{"compound": "In2AgNa3", "space_group": "Fd-3m", "method": "r2SCAN", "average net Bader charge per Na atom [e]": 0.74, "average net Bader charge per Ag atom [e]": -0.69, "average net Bader charge per In atom [e]": -0.76}